monoclinic SnTi2Pb3O9 (Pm, #6), under uniaxial strain of +1.6% in the [010] direction / MACE-MPA-0 (machine-learned potential) / average volume per atom 14.8 Å³ per atom